Computed values

KCl (muriate of potash), slab model of the (110) surface, ca. 11 Å thick, outermost potassium exchanged for silver by r2SCAN => ionization potential 7.28 eV
CuPt-ordered Al₀.₅Ga₀.₅As (space group R3m), (112̄0) surface, film thickness 8.0 Å by HSE06@PBE => ionization potential 5.52 eV
InScNP (space group R3m), (112̄0) surface, film thickness 7.5 Å by PBEsol => ionization potential 4.97 eV
Hf₃Se₅S (space group P31m), atomically thin sheet, 2-layer stack by rSCAN => ionization potential 6.03 eV
rutile MgF2 (space group P42/mnm), (001) surface, 7.7 Å film by WC => ionization potential 7.80 eV
In₂GaAs₃ (space group I4̄m2), (100) surface, film thickness 6.3 Å by PBEsol => ionization potential 4.89 eV
WSeTe (space group P3̄m1), atomically thin sheet, 2-layer stack by PBE+D3(BJ) => ionization potential 5.14 eV
HfSnSe₄ (space group C2/m), atomically thin sheet, 1L nanosheet by vdW-DF-C09 => ionization potential 5.91 eV
Pb2SeTe (space group R-3m), (11-20) surface, 4.4 Å film by HSE06 => ionization potential 5.08 eV
InGa₅Te₆ (space group Cm), atomically thin sheet, 2-layer stack by PBEsol+D3(BJ) => ionization potential 4.97 eV
ordered In₀.₄Al₀.₆P (space group Imm2), (100) surface, film thickness 8.0 Å by RPBE+D3(BJ) => ionization potential 5.57 eV
BN (boron nitride), slab model of the (110) surface, ca. 8 Å thick, outermost boron exchanged for aluminum by revPBE => ionization potential 2.63 eV